{"formula": "a-HfO2 slab with 6.7 surface OH per nm²", "case": "Hf(NO3)4 adsorbed on a full inhibitor layer of (dimethylamino)trimethylsilane (bound by SiMe3(NMe2) + H* → SiC3H9* + C2H7N; 2.5 per nm²), less one molecule per cell,, 1.19 nm² cell, gas at 10 Pa", "xc": "transition-state theory on ωB97M-V//r²SCAN+rVV10", "remark": "not checked against measurements; one patch of a glass that a learned potential made; with estimated vibrations", "log10 of the equilibrium fractional coverage by the intact molecule, ignoring reactions (250 °C)": 0.0}
{"formula": "amorphous SiO2 with 4.1 OH per nm²", "case": "reaction O-H* + NiCp2 → O-Ni(C5H5)* + CpH (NiCp2 = bis(cyclopentadienyl)nickel), 1.45 nm² cell, gas at 10 Pa", "xc": "transition-state theory on r²SCAN+rVV10", "remark": "this method missed its lab check on sticking probabilities; one patch of a glass that a learned potential made; the adsorbed and transition states count from slightly different forms of the surface; the reference surface relaxed to a lower form; the slab has a lower form", "log10 of the net rate per site in s⁻¹, ignoring competing reactions (150 °C)": -2.0, "log10 of the net rate per site in s⁻¹, ignoring competing reactions (250 °C)": -1.5, "log10 of the net rate per site in s⁻¹, ignoring competing reactions (350 °C)": -1.3, "log10 of the net rate per site in s⁻¹, ignoring competing reactions (450 °C)": -1.0}
{"formula": "2×1-reconstructed Si(100) with both atoms of each dimer terminated by one H apiece", "case": "reaction Si-H* + Hf(OiPr)4 → Si-OiPr* + HfH(OiPr)3 (Hf(OiPr)4 = tetraisopropoxohafnium), 2.36 nm² cell", "xc": "r²SCAN+rVV10", "remark": "not checked against measurements", "reaction energy (from the separated reactants to the adsorbed products) [eV]": -0.44, "reaction energy (from the separated reactants to the separated products) [eV]": 0.69, "desorption energy of the gaseous product [eV]": 1.13}
{"formula": "clean Cu(111)", "case": "reaction HfCl4 → HfCl3* + Cl* at a full inhibitor layer of benzoic acid (bound by PhCOOH → C7H5O2* + ½ H2; 5.4 per nm²), 1.48 nm² cell", "xc": "r²SCAN+rVV10", "remark": "not checked against measurements; includes a rearrangement of the surface; the inhibitors move aside, over an unknown barrier", "reaction energy (from the separated reactants to the adsorbed products) [eV]": -0.50}
{"formula": "clean (100)-oriented TiN surface", "case": "reaction Mo(cht)(CO)3 → Mo(cht)(CO)2* + CO* (and then CO leaves to the gas; Mo(cht)(CO)3 = tricarbonyl(cycloheptatriene)molybdenum) at a full inhibitor layer of ethanol (bound by EtOH → C2H5O* + ½ H2; 6.7 per nm²), less one molecule per cell,, 1.78 nm² cell", "xc": "rev-vdW-DF2//r²SCAN+rVV10", "remark": "not checked against measurements", "reaction energy (from the separated reactants to the adsorbed products) [eV]": 0.83, "reaction energy (from the separated reactants to the separated products) [eV]": 1.48}
{"formula": "O-precovered Ru(0001) (θ = 0.25 ML, hcp hollows, 2×2 structure)", "case": "reaction HfCp(NMe2)3 → Hf(C5H5)(NMe2)2* + NMe2* (HfCp(NMe2)3 = (cyclopentadienyl)tris(dimethylamido)hafnium), 1.01 nm² cell, gas at 10 Pa", "xc": "transition-state theory on rev-vdW-DF2//r²SCAN+rVV10", "remark": "this method missed its lab check on sticking probabilities; crowded by its periodic images; the adsorbed molecule has a nearly broken bond; the product can fall back, so it assumes a further step that takes 1 s", "log10 of the net rate per site in s⁻¹, ignoring competing reactions (150 °C)": 4.1, "log10 of the net rate per site in s⁻¹, ignoring competing reactions (250 °C)": 3.1, "log10 of the net rate per site in s⁻¹, ignoring competing reactions (350 °C)": -0.3, "log10 of the net rate per site in s⁻¹, ignoring competing reactions (450 °C)": -2.8}
{"formula": "clean W(110)", "case": "reaction Ta(NtBu)(NMe2)3 → C10H26N4Ta* + H* (by C-H scission; Ta(NtBu)(NMe2)3 = (tert-butylimido)tris(dimethylamido)tantalum) at a full inhibitor layer of aniline (bound by aniline → C6H6N* + ½ H2; 2.7 per nm²), less one molecule per cell,, 1.48 nm² cell, gas at 10 Pa", "xc": "transition-state theory on optB88-vdW//r²SCAN+rVV10", "remark": "not checked against measurements; assumes that the H is carried off; its electronic state is in doubt; with estimated vibrations", "log10 of the net rate per site in s⁻¹, ignoring competing reactions (150 °C)": 1.2, "log10 of the net rate per site in s⁻¹, ignoring competing reactions (250 °C)": -0.3, "log10 of the net rate per site in s⁻¹, ignoring competing reactions (350 °C)": -1.3}
{"formula": "clean Mo(110)", "case": "reaction Mo(CO)6 → Mo(CO)6* (between the inhibitors) at a full inhibitor layer of trimethylamine (bound by NMe3 → C3H8N* + ½ H2; 3.3 per nm²), 1.54 nm² cell, gas at 10 Pa", "xc": "transition-state theory on optB88-vdW//r²SCAN+rVV10", "remark": "not checked against measurements; from a constrained structure, not a true saddle; the top may be a constrained point on the way into the layer; the top may be too high; with estimated vibrations", "log10 of the rate constant of the reaction from the adsorbed state in s⁻¹ (250 °C)": 5.9}
{"formula": "Ru(0001) surface covered by disordered RuO2 with 3.8 OH/nm² (Ru native-oxide model)", "case": "reaction Ta(NMe2)5 → C10H29N5Ta* + H* (by C-H scission; Ta(NMe2)5 = pentakis(dimethylamido)tantalum), 1.57 nm² cell", "xc": "r²SCAN+rVV10", "remark": "this method missed its lab check on barriers; one patch of a glass that a learned potential made; other bonds change too", "activation barrier (from the adsorbed state) [eV]": 0.73, "transition-state energy (relative to the separated reactants) [eV]": -1.78}
{"formula": "a-Al2O3 slab with 7.2 surface OH per nm²", "case": "reaction C6H15OSi* + H2 → C6H16OSi + H* at a full inhibitor layer of butyl(dimethylamino)dimethylsilane (bound by SiMe2(nBu)(NMe2) + H* → SiC6H15* + C2H7N; 2.7 per nm²), 1.11 nm² cell", "xc": "r²SCAN+rVV10", "remark": "one patch of a glass that a learned potential made; the slab has a lower form", "H-O distance at the transition state (a bond that the reaction forms) [Å]": 1.08, "H-Al distance at the transition state (a bond that the reaction forms) [Å]": 1.79, "H-H distance at the transition state (a bond that the reaction breaks) [Å]": 1.25, "O-Al distance at the transition state (a bond that the reaction breaks) [Å]": 2.02, "lower bound on the transition state's imaginary frequency [cm-1]": 281, "zero-point correction to the transition-state energy (relative to the separated reactants) [eV]": 0.14}
{"formula": "clean Ir(111)", "case": "reaction MoCl5 → MoCl4* + Cl* at a full inhibitor layer of aniline (bound by aniline → aniline*; 1.3 per nm²), less one molecule per cell,, 1.59 nm² cell, gas at 10 Pa", "xc": "transition-state theory on rev-vdW-DF2//r²SCAN+rVV10", "remark": "not checked against measurements; the product can fall back, so it assumes a further step that takes 1 s; with estimated vibrations", "log10 of the net rate per site in s⁻¹, ignoring competing reactions (250 °C)": -0.3, "log10 of the net rate per site in s⁻¹, ignoring competing reactions (400 °C)": 0.0, "log10 of the net rate per site in s⁻¹, ignoring competing reactions (550 °C)": 0.1}